Task: estimate the TPSS result for Mg (space group Im-3m) (remark: doubtful: it includes the strain energy of another functional's geometry).
Answer: energy relative to the P63/mmc structure 14.90 meV/atom

Q: What does WC give for PtSb (space group P63/mmc) (started as wurtzite) (remark: doubtful: it includes the strain energy of another functional's geometry)?
A: The energy relative to the P63/mmc structure is 270.4 meV/atom.

Task: estimate the non-SCC DFTB+LJ (tight binding) result for BN (space group F-43m) (remark: doubtful: it includes the strain energy of another functional's geometry).
Answer: energy relative to the P63/mmc structure 388.5 meV/atom

Task: estimate the PBEsol result for cubic perovskite ZrBaO3 (relaxed from Pm-3m).
Answer: energy relative to the P63/mmc structure -65.00 meV/atom

Task: estimate the SCAN result for PdFe (space group Pm-3m) (remark: not the ground state; doubtful: it includes the strain energy of another functional's geometry).
Answer: energy relative to the P63/mmc structure -18.44 meV/atom

Task: estimate the PET-MAD-S 1.6 (machine-learned potential) result for Ag (space group Im-3m).
Answer: energy relative to the P63/mmc structure 32.91 meV/atom

Q: What does non-SCC DFTB (tight binding) give for alpha-cristobalite SiO2 (space group P41212)?
A: The energy relative to the P63/mmc structure is -26.92 meV/atom.

Q: What does MACE-MPA-0 (machine-learned potential) give for CuSe (space group P63mc)?
A: The energy relative to the P63/mmc structure is 3.55 meV/atom.

Q: What does r2SCAN give for gamma-K2CO3?
A: The energy relative to the P63/mmc structure is -14.64 meV/atom.

Task: estimate the PET-OMat-S (machine-learned potential) result for FeS (space group P63mc).
Answer: energy relative to the P63/mmc structure -17.70 meV/atom

Q: What does TPSS give for Cu (remark: doubtful: it includes the strain energy of another functional's geometry)?
A: The energy relative to the P63/mmc structure is -3.34 meV/atom.

Q: What does r2SCAN give for SrMnO3 (space group C2221) (remark: not the ground state; doubtful: it includes the strain energy of another functional's geometry)?
A: The energy relative to the P63/mmc structure is -1.99 meV/atom.

Task: estimate the PET-OMat-S (machine-learned potential) result for NaS (space group F-43m).
Answer: energy relative to the P63/mmc structure 681.7 meV/atom

Task: estimate the PET-MAD-S 1.6+D3(BJ) (machine-learned potential) result for ZnS (space group P3m1).
Answer: energy relative to the P63/mmc structure 70.60 meV/atom

Task: estimate the PBEsol result for BaH2 (space group Fm-3m).
Answer: energy relative to the P63/mmc structure 45.68 meV/atom

Task: estimate the LDA (VWN) result for cubic Heusler Mn3Ge (remark: doubtful: it includes the strain energy of another functional's geometry).
Answer: energy relative to the P63/mmc structure -76.15 meV/atom

Q: What does rigid-ion Morse (force field) give for MgO?
A: The energy relative to the P63/mmc structure is -94.59 meV/atom.

Q: What does PBEsol give for h-ScN (space group P63/mmc) (started as wurtzite)?
A: The energy relative to the P63/mmc structure is 0.28 meV/atom.

Task: estimate the SevenNet-0 (machine-learned potential) result for hexagonal FeTe (space group P63/mmc) (starting from the orthorhombic Pnma phase).
Answer: energy relative to the P63/mmc structure 0.00 meV/atom

Task: estimate the PBE result for rutile SnO2 (remark: doubtful: it includes the strain energy of another functional's geometry).
Answer: energy relative to the P63/mmc structure -553.8 meV/atom

Task: estimate the r²SCAN+D3(BJ) result for wurtzite GeC (input structure: wurtzite (B4)) (remark: doubtful: it includes the strain energy of another functional's geometry).
Answer: energy relative to the P63/mmc structure -538.4 meV/atom

Task: estimate the LDA result for rock-salt NbN (remark: doubtful: it includes the strain energy of another functional's geometry).
Answer: energy relative to the P63/mmc structure 152.1 meV/atom

Q: What does PET-MAD-S 1.6+D3(BJ) (machine-learned potential) give for CuBr-IV?
A: The energy relative to the P63/mmc structure is -48.06 meV/atom.

Task: estimate the AIREBO (force field) result for rhombohedral graphite (C) (initial space group C2/m) (remark: doubtful: it includes the strain energy of another functional's geometry).
Answer: energy relative to the P63/mmc structure 0.16 meV/atom